First-principles data

HSE06 run on cassiterite (SnO2), molybdenum-on-tin substitution (Mo_Sn), most favourable atomic arrangement for each defect charge (remark: the supercell may bias an open shell's anisotropy; not checked against measurements) finished: defect level E(+1/0) − Ev, hydrostatic strain with ΔV/V₀ = -1.5% = 2.734 eV, defect level E(+1/0) − Ev, hydrostatic strain with ΔV/V₀ = +1.5% = 2.637 eV, ε(+1/0) − E_VBM at -2% biaxial (001) strain = 2.799 eV, ε(+1/0) − E_VBM at +2% biaxial (001) strain = 2.602 eV, (+1/0) charge transition level above the VBM at -1% strain under uniaxial stress along [100] = 2.696 eV, (+1/0) charge transition level above the VBM at +1% strain under uniaxial stress along [100] = 2.675 eV